First-principles data

Formula	Space group	Method	Result
Y11Pd4Zn9	Cmmm	DFT (r2SCAN)	distance between the nearest palladium and zinc atoms 2.83 Å; distance between the nearest yttrium and palladium atoms 2.87 Å; closest Zn–Zn contact distance 2.97 Å; distance between the nearest yttrium and zinc atoms 3.04 Å
Ca8Sn2Ge	#12	DFT (r2SCAN)	distance between the nearest calcium and germanium atoms 3.09 Å; distance between the nearest calcium and tin atoms 3.24 Å
TbWC2	Pnma	DFT (r2SCAN)	distance between the nearest tungsten and carbon atoms 2.03 Å; distance between the nearest terbium and carbon atoms 2.47 Å
Sc3Cu2Au	#164	DFT (r2SCAN)	distance between the nearest scandium and copper atoms 2.75 Å; distance between the nearest scandium and gold atoms 2.85 Å
Mg4IrCu2	#166	DFT (r2SCAN)	distance between the nearest magnesium and copper atoms 2.57 Å; distance between the nearest magnesium and iridium atoms 2.70 Å
Y3Pd2Sn3	#63	DFT (r2SCAN)	distance between the nearest palladium and tin atoms 2.65 Å; distance between the nearest yttrium and palladium atoms 3.16 Å; distance between the nearest yttrium and tin atoms 3.18 Å
Y7PdSe5	Cmcm	r²SCAN+rVV10	distance between the nearest yttrium and selenium atoms 2.79 Å; distance between the nearest yttrium and palladium atoms 2.89 Å
AgAu6Al	#123	DFT (r2SCAN)	distance between the nearest gold and aluminum atoms 2.83 Å; closest Au–Au contact distance 2.84 Å; distance between the nearest silver and gold atoms 2.92 Å
Li3InN2	#206	DFT (r2SCAN)	distance between the nearest lithium and nitrogen atoms 2.04 Å; distance between the nearest indium and nitrogen atoms 2.17 Å
Y5As4Se	#71	DFT (r2SCAN)	distance between the nearest yttrium and arsenic atoms 2.84 Å; distance between the nearest yttrium and selenium atoms 2.90 Å
L12 TmPt3	-	DFT (r2SCAN)	distance between the nearest thulium and platinum atoms 2.87 Å
Ca3Ga2P4	#58	DFT (r2SCAN)	distance between the nearest gallium and phosphorus atoms 2.37 Å; distance between the nearest calcium and phosphorus atoms 2.83 Å
AgMn3Sn2S8	#160	DFT (r2SCAN)	distance between the nearest manganese and sulfur atoms 2.41 Å; distance between the nearest silver and sulfur atoms 2.42 Å; distance between the nearest tin and sulfur atoms 2.49 Å
Cs3P7	#76	r²SCAN+rVV10	closest P–P contact distance 2.13 Å; distance between the nearest cesium and phosphorus atoms 3.54 Å
CsSrCrCl6	#149	r²SCAN+U+rVV10	distance between the nearest chromium and chlorine atoms 2.37 Å; distance between the nearest strontium and chlorine atoms 2.87 Å; distance between the nearest cesium and chlorine atoms 3.42 Å
Zn2ScO2(PO4)	C2/c	DFT (r2SCAN)	distance between the nearest phosphorus and oxygen atoms 1.52 Å; distance between the nearest zinc and oxygen atoms 1.91 Å; distance between the nearest scandium and oxygen atoms 2.11 Å
Sn2ClF3	P213	DFT (r2SCAN)	distance between the nearest tin and fluorine atoms 2.12 Å; distance between the nearest tin and chlorine atoms 3.14 Å
Rh6Ga5	#71	DFT (r2SCAN)	distance between the nearest rhodium and gallium atoms 2.51 Å
Fr2NaAcCl6	#225	r²SCAN+rVV10	distance between the nearest sodium and chlorine atoms 2.71 Å; distance between the nearest actinium and chlorine atoms 2.84 Å; distance between the nearest francium and chlorine atoms 3.92 Å
C20H20Br2CuN4O4	#2	r²SCAN+rVV10	distance between the nearest hydrogen and carbon atoms 1.08 Å; distance between the nearest carbon and oxygen atoms 1.24 Å; distance between the nearest nitrogen and carbon atoms 1.33 Å; distance between the nearest copper and oxygen atoms 1.93 Å; distance between the nearest copper and bromine atoms 2.41 Å
Cs2ThBr6	#225	r²SCAN+rVV10	distance between the nearest thorium and bromine atoms 2.83 Å; distance between the nearest cesium and bromine atoms 3.93 Å
BiGaO3	#62	DFT (r2SCAN)	distance between the nearest gallium and oxygen atoms 2.00 Å; distance between the nearest bismuth and oxygen atoms 2.31 Å
Rb3NdDy2S6	#12	r²SCAN+rVV10	distance between the nearest dysprosium and sulfur atoms 2.77 Å; distance between the nearest neodymium and sulfur atoms 2.84 Å; distance between the nearest rubidium and sulfur atoms 3.27 Å
Fe4Pd15Ag	#123	DFT (r2SCAN)	distance between the nearest iron and palladium atoms 2.66 Å; closest Pd–Pd contact distance 2.71 Å; distance between the nearest palladium and silver atoms 2.75 Å
TiNbSnC	#186	DFT (r2SCAN)	distance between the nearest titanium and carbon atoms 2.13 Å; distance between the nearest niobium and carbon atoms 2.22 Å; distance between the nearest titanium and tin atoms 2.95 Å
SrMgIn6	#38	DFT (r2SCAN)	closest In–In contact distance 2.98 Å; distance between the nearest magnesium and indium atoms 3.01 Å; distance between the nearest strontium and indium atoms 3.39 Å
ZrSeS	Pmn21	r²SCAN+rVV10	distance between the nearest zirconium and sulfur atoms 2.55 Å; distance between the nearest zirconium and selenium atoms 2.69 Å
C6H8MnN10O2	#41	r²SCAN+rVV10	distance between the nearest nitrogen and hydrogen atoms 1.02 Å; distance between the nearest carbon and hydrogen atoms 1.09 Å; distance between the nearest carbon and oxygen atoms 1.24 Å; closest N–N contact distance 1.31 Å; distance between the nearest carbon and nitrogen atoms 1.33 Å; distance between the nearest manganese and oxygen atoms 2.13 Å
Gd2O2(CN2) (gadolinium dioxymonocyanamide)	#194	DFT (r2SCAN)	distance between the nearest carbon and nitrogen atoms 1.23 Å; distance between the nearest gadolinium and oxygen atoms 2.27 Å
MgMn2(PO4)2F2	P1	r²SCAN+U	distance between the nearest phosphorus and oxygen atoms 1.52 Å; distance between the nearest manganese and fluorine atoms 1.85 Å; distance between the nearest manganese and oxygen atoms 1.88 Å; distance between the nearest magnesium and fluorine atoms 2.00 Å
SrB2O4 (strontium metaborate)	#9	DFT (r2SCAN)	distance between the nearest boron and oxygen atoms 1.34 Å; distance between the nearest strontium and oxygen atoms 2.57 Å
Ga2Sn	Fd-3m	DFT (r2SCAN)	closest Ga–Ga contact distance 2.82 Å; distance between the nearest gallium and tin atoms 3.31 Å